Calculated properties

According to PBE, a (100)-oriented YSc4N5 surface (space group No. 12) (9.3 Å film) has a computed E_gap of 0.6 eV.